Calculated properties

compound	symmetry	case	method	remark	result
polar Pca2_1 Hf$_{0.5}$Zr$_{0.5}$O$_2$(001) slab between the (110) faces of two tungsten electrodes shorted together	-	8 cation planes thick, ordered alloy, bcc W strained to fit the film, abrupt single-domain model, polarization counted from cubic fluorite, polarized from bottom to top, with one added H atom between cation planes 6 and 7 from the bottom, one per 79 Å², neutral cell	PBEsol with a finer k-mesh on r²SCAN+rVV10 geometries	not checked against measurements	E$_f$ of the added H vs. H$_2$ at 0 K (uncorrected) 0.71 eV
amorphous InGaZnO4 of low density (5.24 g/cm³)	-	O atom (bonded to 3 In and 1 Ga; 3.41 Å from the defect) at an O vacancy with one H 3.9 Å away (charge -1; as H on metal; the missing O was bonded to 2 In and 1 Ga; the metals nearest to the vacant site are In at 1.6 Å, In at 2.0 Å, In at 2.9 Å, In at 3.5 Å and Ga at 3.5 Å)	LAK on r²SCAN geometries	such values missed their lab check; a learned potential made the glass; metals trap two of the electrons, and in HSE06 such forms are almost never as stable as charge +1	¹⁷O NMR quadrupolar coupling parameter C_Q -3.04 MHz
cubic NiAl (nickel monoaluminide)	Pm$\bar{3}$m, No. 221	Sb diffusion via vacancies, starting from Sb on Ni's site and a vacancy of Ni, whose lowest pair has Sb moved to Al's site, rich limits set by the pure elements or spontaneous vacancies, ignoring other compounds	PBEsol on r²SCAN geometries	the same calculation in r2SCAN missed its lab check; may not be converged with the cell's size; an upper bound; diffusion in real samples may be far faster	activation energy of diffusion with equilibrium vacancies, Ni-rich 2.94 eV; activation energy of diffusion with equilibrium vacancies, Al-rich 1.82 eV
an extra Rh atom in amorphous LaAlO3	-	charge 0, mean over cells	HSE06 on r²SCAN geometries	not checked against measurements; a learned potential made the glass	overall barrier to travel 10 Å from the most stable position 1.71 eV
reaction Ti(CH3)2(NH3)Cp2* → Ti(CH3)2Cp2* + NH3* on N/Ti-terminated TiN(100)	-	-	harmonic transition-state theory on rev-vdW-DF2	this method missed its lab check on barriers	log10 of the forward rate constant in s⁻¹ at 200 °C 6.0; log10 of the forward rate constant in s⁻¹ at 300 °C 7.2; log10 of the forward rate constant in s⁻¹ at 400 °C 8.0; base-10 logarithm of the per-site reverse rate constant in s⁻¹ at 300 °C and unit coverages 0.0
fluorinated monoclinic HfO2(-111), with 18.3 F per nm²	-	band of the Hf-F stretch of F bonded to two Hf (mixed with the antisymmetric Hf-F stretch of F bonded to three Hf; the higher in wavenumber of 2 such; 9 modes per cell), 1.3 nm² cell	PBEsol	not checked against measurements; rough, from few k-points	sum of the two in-plane components of the infrared intensity per cell 590 km/mol
a-Al$_2$O$_3$/a-InGaZnO$_4$ stack	-	O atom (bonded to 3 Al at 1.78 to 1.84 Å; 2.4 Å from the defect's centre; 5.3 Å into the amorphous Al2O3 from the other interface) at an O vacancy (charge 0; 5.1 Å into the amorphous Al2O3 from the interface) in a stack	PBEsol ΔSCF on HSE06 geometries	atoms' shifts narrowly missed their lab check; one small model of the interface	ΔE$_B$(O 1s) referenced to the average line position inside the a-Al$_2$O$_3$ layer without the defect 0.07 eV; initial-state (IS) core-level shift ΔE$_{IS}$ of O 1s, with the mean binding energy inside the defect-free amorphous Al$_2$O$_3$ taken as zero 0.37 eV; final-state contribution to the O 1s core-level shift relative to the mean line inside defect-free amorphous Al$_2$O$_3$ -0.30 eV
tetragonal NbAl$_3$ (niobium trialuminide)	I4/mmm, No. 139	Al-site Fe, the lowest of the inequivalent sites	r2SCAN	not checked against measurements	Fe impurity formation energy, referenced to bulk Fe and bulk Al 1.16 eV
uncovered Cu(110) surface	-	etch step CH3F(g) → CH3 (on 2 Cu) + F (on 2 Cu) (CH3F breaking its C-F bond), 1.08 nm² cell	r²SCAN+rVV10	-	ZPVE correction to the adsorption energy before reaction 0.03 eV; ΔZPE of reaction (separated reactants → product) -0.08 eV
wurtzite (B4) ZnO with a bare (10$\bar{1}$0) surface	-	surface O atom (bonded to 2 Zn, and to Si of the adsorbate; level with the adsorbate-free surface's top heavy atom) beside reacted Si2H6 (split into H4Si2 (on O and Zn) and 2 × H (on Zn)), coverage 0.75 per nm²	HSE06 ΔSCF on r²SCAN+rVV10 geometries	its lab check passed, but had no case like this; other products may be lower	E$_B$(O 1s) (adsorbate-free surface E$_{vac}$ = 0, calibrated to one experimental line) 536.53 eV; O 1s CLS relative to the substrate component 1.16 eV
hydroxyl-covered (0001) face of alpha-Al$_2$O$_3$ with 15.3 bridged OH groups/nm²	-	band of the symmetric Al-O stretch of O bonded to three Al (mixed with the rock of CH3 bonded to Al; one mode per cell) at the reacting site after the step O-SiMe3* + AlMe3 → O-AlMe2* + SiMe4 (earlier: SiMe3(NMe2) binds at O-H and loses NMe2 as HNMe2), 1.4 nm² cell	rev-vdW-DF2	such values missed their lab check in r2SCAN+rVV10; the product may have lower forms; less sure, as it couples to atoms that were held	harmonic frequency ω 606 1/cm
interstitial O near the interface of Al2O3 on cation-terminated In0.5Ga0.5As(001)	-	6.0 Å into the In0.5Ga0.5As from interface 2, the lower cation-terminated (001) face of In0.5Ga0.5As against Al2O3, bonded to 1 As + 1 Ga + 1 In at charge +2, bonded to 2 Ga + 2 In at charge -2, Fermi level at the VBM of In0.5Ga0.5As, against O2 molecules	HISS	one site in one model; not checked against measurements	defect formation energy in charge state 0 -1.25 eV
atomic H adsorbed on Al-terminated Al3Ta(110) precovered with 6.5 I per nm²	-	1.4 nm² cell	rev-vdW-DF2	the surface itself rearranges; the layer rearranges into a lower form than its reference	net atoms-in-molecules (AIM) charge of the adsorbate -0.69 e; adsorption-induced work function shift Δφ -0.05 eV; top harmonic vibrational frequency of the adsorbed species 1605 1/cm
adsorbed RuO$_4$ on clean GaN(10$\bar{1}$0)	-	coverage 1.01 per nm², intact	r²SCAN+rVV10	the gap nearly closes, so it's sensitive to the cell and method; at best metastable, as a reacted form is lower in r2SCAN+rVV10	net QTAIM charge of the adsorbate -0.55 e; vacuum level shift ΔE$_{vac}$ due to adsorption 0.46 eV
Al diffusion in bulk hcp Ru	-	-	r2SCAN	this method missed its lab check	overall diffusion activation energy (migration plus any defect formation) 4.75 eV
In-Ga-Zn oxide (amorphous, 1:1:4 metal atomic ratio)	-	O atom (of those within 4 Å) whose 1s level changes most at an O vacancy (charge +2)	r²SCAN with a full core hole	such values missed their lab check; a learned potential made the glass; some sites include a lasting rearrangement of the glass	site-averaged O K-edge XANES onset energy (24 sites, 0.25 Mb cross-section criterion, 1 eV broadening, energy scale aligned with the measured ZnO peak) 531.93 eV; lower end of the range of oxygen K-edge onsets across 24 sites (defined at 0.25 Mb, 1 eV spectral broadening, energy axis calibrated with the measured ZnO peak) 531.12 eV; 24-site maximum of the O K-shell photoabsorption threshold E$_{th}$ (0.25 Mb crossing, 1 eV smearing, calibrated to the experimental ZnO peak position) 533.11 eV; spread (1 s.d.) of the X-ray absorption onset at the oxygen K edge among 24 sites 0.51 eV; site-averaged oxygen K-edge X-ray absorption onset for the 4 atoms bound to 1 gallium and 3 zinc (taken at 0.25 Mb after 1 eV broadening and calibration to the experimental peak of ZnO) 532.26 eV; mean O K-edge absorption onset over the 5 sites bonded to 1 In, 1 Ga and 1 Zn (cross-section threshold 0.25 Mb, 1 eV broadening, calibrated to the measured ZnO peak) 531.68 eV
a-InZnO (In:Zn = 1:3)	-	O atom (bonded to 4 Zn; 3.56 Å from the defect) at interstitial H (charge -1; as a hydroxyl; nearest metals Zn at 2.2 Å, Zn at 2.4 Å, Zn at 2.5 Å, Zn at 2.5 Å and Zn at 2.6 Å)	LAK on r²SCAN geometries	such values missed their lab check; a learned potential made the glass; it may ionize in a larger cell; metals trap two of the electrons, and in HSE06 such forms are almost never as stable as charge +1	¹⁷O NMR quadrupolar coupling parameter C_Q 3.25 MHz
the reaction CH3CH2I* → CH3CHI* + H* on Ir(111) precovered with 7.8 CO per nm²	-	1.03 nm² cell	r²SCAN+rVV10//rev-vdW-DF2	the same calculation in rev-vdW-DF2 missed its lab check on clean surfaces' barriers; the layer rearranges into a higher form than its reference, and a lower one may exist; an adsorbed state may be short-lived; the barrier may be too high, as the path starts above the reactants' lowest state	reverse activation energy relative to the separately adsorbed products 1.25 eV
4H-silicon carbide	P6$_3$mc, No. 186	Si monovacancy adjacent to a F interstitial defect, on the hexagonal site of Si, net spin 0 μB at charge +1 and 1 μB at charge 0	HSE06	the same atoms are lower as another defect; the spin is unsure; the carrier changes its orbital on the way; such barriers missed their lab check, and real ones can be far lower	Marcus activation energy for hole capture by the defect in charge state 0 0.00 eV
hydroxylated (101) surface of α-cristobalite SiO$_2$, 4.9 OH nm⁻², all single silanols	-	reaction O-Fe(C5H5)* + NH3 → O-Fe(NH2)* + CpH (co-reactant's ligand exchange; following O-H* + FeCp2 → O-Fe(C5H5)* + CpH; the grafted Fe is bonded to one O and one OH of the surface), 1.63 nm² cell	ωB97M-V//r²SCAN+rVV10	r2SCAN+rVV10 missed its lab check on barriers; a lower path may exist	E$_a$ (relative to the adsorbed state) 1.76 eV; transition-state energy relative to the separated reactants 0.78 eV; barrier for the back reaction of the adsorbed products 0.81 eV; energetic span δE, max(E$_j$ − E$_i$) with state j after state i, desorption included 1.76 eV
the aqueous cleavage of the Si-O bond of Si(OSiH3)3-OH (a cluster model of SiO2) by water (helped by F⁻)	-	3 further explicit waters, etchant at 1 mol/L, associative path	ωB97M-V/SMD//B3LYP-D4	this method missed its lab check	ΔE$_{elec}$ of the product complex vs. separated reactants -50.5 kJ/mol
2H-aluminum nitride	-	Al-site Zn adjacent to a N monovacancy, net spin 1 μB at charge -1 and 0 μB at charge -2	HSE06	such values missed their lab check	photoluminescence linewidth at 0 K for recombination of a valence-band hole with the defect in charge state -2 0.51 eV
gaseous GaI3	-	name: gallium triiodide	binary-encounter-Bethe (BEB) theory on Hartree-Fock orbitals with an ωB97M-V threshold	this method missed its lab check	peak electron-impact total ionization cross section (TICS) 17.7 Å²
bare (111)-oriented rhodium surface	-	N atom (bonded to H, and to 3 Rh of the surface) of intact adsorbed NH, coverage 1.01 per nm²	r²SCAN ΔSCF on r²SCAN+rVV10 geometries	not checked against measurements	work-function-corrected N 1s binding energy shift vs. N with 3 bonded H neighbours in NH$_3$ vapour (Φ of the adsorbate-free surface added) -2.78 eV; N 1s binding-energy shift excluding final-state relaxation, with the pre-adsorption surface work function added (reference: N bonded to 3 H in gas-phase NH$_3$) 2.79 eV; final-state (FS) term of the N 1s CLS (ref. N bound to 3 H in NH$_3$ gas, adsorbate-free surface WF added) -5.57 eV